DFT results

[HISS] monoclinic HfO2 [P21/c], interstitial Fe, net spin 3 μB at charge +3 and 4 μB at charge +2 (remark: a lower electronic state was found; such barriers missed their lab check, and real ones can be far lower): classical capture barrier from the configuration-coordinate curves (electron capture at charge +3) = 1.40 eV, Marcus capture barrier (electron capture at charge +3) = 1.48 eV